First-principles data

[r²SCAN+SOC] Al1 Ga2 N2 P1 [P63mc], point defect Hg_Ga (3-fold site), 6.25% Hg: density of states within about 0.4 eV of the Fermi level = 0.053 states/eV per atom
[GGA-PBEsol] Ru3 Sc1 Sn2 [P-3m1]: density of states within about 0.4 eV of the Fermi level = 0.504 states/eV per atom, shear modulus (Hill average) = 101.0 GPa, Young's modulus (Hill average) = 258.0 GPa, elastic constant C11 = 329.8 GPa, elastic constant C12 = 128.2 GPa, elastic constant C13 = 122.5 GPa
[GGA-PBEsol] Pt1 Si3 Y2 [P6/mmm]: density of states within about 0.4 eV of the Fermi level = 0.333 states/eV per atom
[HSE] Rh2 Sn1 Y1 [I4/mmm], point defect Ga_Sn, 1 in 8: density of states within about 0.4 eV of the Fermi level = 0.256 states/eV per atom
[GGA-PBEsol] Al5 Ir1 [I4/mcm]: density of states within about 0.4 eV of the Fermi level = 0.332 states/eV per atom
[HISS] Ca1 Ga2 Pt2 Sc1 [P-3m1], point defect Hf_Sc, 1 in 6: density of states within about 0.4 eV of the Fermi level = 0.427 states/eV per atom
[r²SCAN] Pt2 Y3 Zn9 [C2/m], point defect Pt_Zn⁰ (5-fold site), 28-atom cell: density of states within about 0.4 eV of the Fermi level = 0.447 states/eV per atom
[GGA-PBEsol] Ag2 La2 Sn3 [P21/m], point defect V_La⁰ (12-fold site), 28-atom cell: density of states within about 0.4 eV of the Fermi level = 0.388 states/eV per atom
[optB86b-vdW] orthorhombic MnAl6, point defect Cu_Mn, 1 in 4: density of states within about 0.4 eV of the Fermi level = 0.358 states/eV per atom
[HISS] MgLaCu2Si2 [C2/m]: density of states within about 0.4 eV of the Fermi level = 0.283 states/eV per atom
[r²SCAN+rVV10] Zr2TiRh3 [Immm], neutral Rh interstitial, 36-atom cell: density of states within about 0.4 eV of the Fermi level = 0.555 states/eV per atom
[r²SCAN+SOC] As4 Co2 Pd2 Ti3 [Pm], point defect Au_Pd (10-fold site), 1 in 6: density of states within about 0.4 eV of the Fermi level = 0.605 states/eV per atom
[r²SCAN] NbPd2Al [P4/mmm] (remark: doubtful: the average over energy may be far from the value at the Fermi level itself, and can even change the other way): density of states within about 0.4 eV of the Fermi level = 0.583 states/eV per atom
[optPBE-vdW] ordered ZrTa0.25Nb0.75N2 [Amm2], point defect O_i⁰, 32-atom cell: density of states within about 0.4 eV of the Fermi level = 0.354 states/eV per atom
[r²SCAN] ordered Ni3Si0.5Ge0.5 [Fm-3m]: density of states within about 0.4 eV of the Fermi level = 0.626 states/eV per atom, shear modulus (Hill average) = 107.1 GPa, Young's modulus (Hill average) = 277.2 GPa, energy of mixing from Ni3Si and Ni3Ge in the Pm-3m structure = 5.963 meV/atom, Poisson's ratio (Hill average) = 0.295, longitudinal speed of sound in a polycrystal = 6.479 km/s
[HSE] Au3InBi2 [Cmcm]: density of states within about 0.4 eV of the Fermi level = 0.315 states/eV per atom